Crystal & Case & Theory & Remark & Shortest S-Al bond length between adsorbate and surface [Å] & min. d(H···F), H-bond with the adsorbed molecule's S-H as the donor [Å] & Maximum adsorption-induced S–H bond length change [Å] \\
\hline
amorphous Al$_{2}$O$_{3}$ with 7.2 F per nm², with adsorbed H$_{2}$S & coverage 0.90 per nm², intact & r2SCAN+rVV10 & one small patch, and a learned potential made the glass; the surface is metastable, as it has a lower form; a bond of the surface opens & 2.50 & 2.05 & 0.018 \\